[GGA-PBEsol] α-cristobalite SiO2(101) with 4.9 single silanols per nm², band of the Hf-O stretch of OH bonded to Hf (mixed with the bend of OH bonded to Hf; the 2nd highest in wavenumber of 3 such; one mode per cell) at the reacting site before the step Hf-O-H* + SiCl4 → Hf-O-SiCl3* + HCl (earlier: HfCl4 binds at O-H and loses Cl as HCl, then H2O replaces the grafted group's Cl with OH, releasing HCl (three times)), 1.6 nm² cell (remark: such values missed their lab check in r2SCAN+rVV10; less sure, as it couples to atoms that were held): ω_harm = 617 cm^-1
[rev-vdW-DF2] clean Si(111)-2×2 with adatoms, band of the rock of SiH2 bonded to Cl and Si (mixed with the motion of the slab's own bonds; one mode per cell) at the reacting site after the step SiH2Cl2(g) → SiH2Cl* + Cl* (at an adatom and the nearest rest atom (bare Si and bare Si)), in-plane cell area of 1.5 nm² (remark: the product may have lower forms): ω_harm = 465 cm^-1